DFT results

When Y6AsP3Se2 in #12 is calculated with DFT (r2SCAN), the shortest Y–P distance is 2.78 angstrom, the shortest Y–As distance is 2.88 angstrom and the shortest Y–Se distance is 2.93 angstrom.
When Ba3Ta2MoO9 in #164 is calculated with r2SCAN+U, the shortest Ta–O distance is 1.97 angstrom, the shortest Mo–O distance is 2.13 angstrom and the shortest Ba–O distance is 2.89 angstrom.
When Rb2ReCl4F2 in #12 is calculated with r2SCAN+rVV10, the shortest Re–F distance is 1.96 angstrom, the shortest Re–Cl distance is 2.36 angstrom and the shortest Rb–F distance is 2.79 angstrom.
We ran r2SCAN+rVV10 on C11H11ClN2O6S in P-1 and found that its shortest H–N distance is 1.02 angstrom, its shortest C–H distance is 1.08 angstrom, its shortest C–N distance is 1.35 angstrom, its shortest C–C bond length is 1.37 angstrom, its shortest O–Cl distance is 1.44 angstrom and its shortest O–S distance is 1.44 angstrom.
We ran r2SCAN+rVV10 on SrInPuCl6 in #163 and found that its shortest Pu–Cl distance is 2.73 angstrom, its shortest Sr–Cl distance is 2.89 angstrom and its shortest In–Cl distance is 3.15 angstrom.
We ran DFT (r2SCAN) on Ca4In3Al in P4/mmm and found that its shortest Ca–Al distance is 3.25 angstrom and its shortest Ca–In distance is 3.31 angstrom.
We ran DFT (r2SCAN) on LaFe2In in #51 and found that its shortest Fe–Fe bond length is 2.50 angstrom, its shortest Fe–In distance is 2.78 angstrom and its shortest La–Fe distance is 2.91 angstrom.
When YBiO3 in C2/m is calculated with DFT (r2SCAN), the shortest Bi–O distance is 2.13 angstrom and the shortest Y–O distance is 2.21 angstrom.
When NiPd2 in #12 is calculated with DFT (r2SCAN), the shortest Ni–Pd distance is 2.56 angstrom.
When CaLaMg4 in #216 is calculated with DFT (r2SCAN), the shortest Mg–Mg bond length is 3.09 angstrom, the shortest La–Mg distance is 3.64 angstrom and the shortest Ca–Mg distance is 3.65 angstrom.
When C11H17N3O3 in #7 is calculated with r2SCAN+rVV10, the shortest H–N distance is 1.03 angstrom, the shortest C–H distance is 1.08 angstrom, the shortest C–O distance is 1.23 angstrom, the shortest C–N distance is 1.32 angstrom and the shortest C–C bond length is 1.43 angstrom.
When Sr3Ge2As4 in #14 is calculated with r2SCAN+rVV10, the shortest Ge–As distance is 2.41 angstrom and the shortest Sr–As distance is 3.10 angstrom.
When Ti2NbSi in P4/mmm is calculated with DFT (r2SCAN), the shortest Ti–Nb distance is 2.75 angstrom and the shortest Ti–Si distance is 2.75 angstrom.
We ran DFT (r2SCAN) on SrCaTi2N4 in #99 and found that its shortest Ti–N distance is 1.82 angstrom, its shortest Ca–N distance is 2.44 angstrom and its shortest Sr–N distance is 2.52 angstrom.
We ran DFT (r2SCAN) on Cu3Au-type CrPt3 and found that its shortest Cr–Pt distance is 2.76 angstrom.
We ran DFT (r2SCAN) on KBa2TcO6 in P21/c and found that its shortest Tc–O distance is 1.88 angstrom, its shortest K–O distance is 2.56 angstrom and its shortest Ba–O distance is 2.64 angstrom.
When CuCd2F8 in #12 is calculated with DFT (r2SCAN), the shortest Cu–F distance is 1.75 angstrom and the shortest Cd–F distance is 2.21 angstrom.
We ran DFT (r2SCAN) on ScZr2Mn9 in #5 and found that its shortest Mn–Mn bond length is 2.51 angstrom, its shortest Zr–Mn distance is 2.93 angstrom and its shortest Sc–Mn distance is 2.95 angstrom.
When Ba2NiCuAs2 in #187 is calculated with DFT (r2SCAN), the shortest Cu–As distance is 2.44 angstrom, the shortest Ni–As distance is 2.44 angstrom and the shortest Ba–Ni distance is 3.37 angstrom.
We ran r2SCAN+rVV10 on Cs2LiAlCl6 in #164 and found that its shortest Al–Cl distance is 2.34 angstrom, its shortest Li–Cl distance is 2.49 angstrom and its shortest Cs–Cl distance is 3.56 angstrom.
When Rb2NaPuBr5 in #36 is calculated with r2SCAN+U, the shortest Na–Br distance is 2.75 angstrom, the shortest Pu–Br distance is 3.02 angstrom and the shortest Rb–Br distance is 3.37 angstrom.
We ran r2SCAN+rVV10 on C16H4N2S2F6 in P-1 and found that its shortest C–H distance is 1.08 angstrom, its shortest C–N distance is 1.32 angstrom, its shortest C–F distance is 1.34 angstrom, its shortest C–C bond length is 1.37 angstrom and its shortest C–S distance is 1.72 angstrom.
When C6H4IN3 in #14 is calculated with r2SCAN+rVV10, the shortest C–H distance is 1.08 angstrom, the shortest N–N bond length is 1.31 angstrom, the shortest C–N distance is 1.34 angstrom and the shortest C–I distance is 2.09 angstrom.
When LaPdIn in #62 is calculated with DFT (r2SCAN), the shortest Pd–In distance is 2.81 angstrom and the shortest La–Pd distance is 2.93 angstrom.
When CaTeF6 in #225 is calculated with DFT (r2SCAN), the shortest Te–F distance is 2.08 angstrom and the shortest Ca–F distance is 2.25 angstrom.
When Sr2AuSi2 in #12 is calculated with DFT (r2SCAN), the shortest Si–Si bond length is 2.33 angstrom, the shortest Au–Si distance is 2.54 angstrom and the shortest Sr–Si distance is 3.17 angstrom.
We ran DFT (r2SCAN) on Ag3SiS4 in #121 and found that its shortest Si–S distance is 2.13 angstrom and its shortest Ag–S distance is 2.52 angstrom.
When Sr2Ag4Ga3Al in #115 is calculated with DFT (r2SCAN), the shortest Ag–Ga distance is 2.63 angstrom, the shortest Ag–Al distance is 2.66 angstrom and the shortest Sr–Ag distance is 3.42 angstrom.
When Y2Au6Al3 in #167 is calculated with DFT (r2SCAN), the shortest Au–Al distance is 2.55 angstrom and the shortest Y–Au distance is 3.15 angstrom.
We ran DFT (r2SCAN) on Y2PtAuIn4 in Amm2 and found that its shortest Pt–In distance is 2.76 angstrom, its shortest Au–In distance is 2.80 angstrom, its shortest Y–Pt distance is 3.03 angstrom and its shortest Y–Au distance is 3.06 angstrom.
When NpP2O6F2 in #12 is calculated with r2SCAN+rVV10, the shortest P–O distance is 1.51 angstrom, the shortest P–F distance is 1.55 angstrom and the shortest Np–O distance is 2.23 angstrom.
When Rb3Sn2Br4Cl3 in #44 is calculated with r2SCAN+rVV10, the shortest Sn–Br distance is 2.74 angstrom, the shortest Sn–Cl distance is 2.78 angstrom, the shortest Rb–Br distance is 3.34 angstrom and the shortest Rb–Cl distance is 3.42 angstrom.